DFT results

formula & space group & functional & remark & result \\
\hline
PbFe$_2$F$_6$ & Fddd & r²SCAN+U & the magnetic order is undecided & largest atomic moment 3.48 μB; magnetisation 0.68 T; lead of parallel spins over the best other order 0.0 meV per magnetic atom \\
LiCuO$_2$ & P6$_3$mc & r2SCAN & - & density 4.93 g/cm³; cohesive energy 4.02 eV/atom \\